* ZnCo₆P₄ (P6̄m2): PET-OMat-S (machine-learned potential) (remark: without LO-TO splitting) highest zone-center phonon 458 cm⁻¹
* TaTi2CoSi4 (Pmmm): PET-OMat-S (machine-learned potential) (remark: without LO-TO splitting) highest zone-center phonon 428 cm⁻¹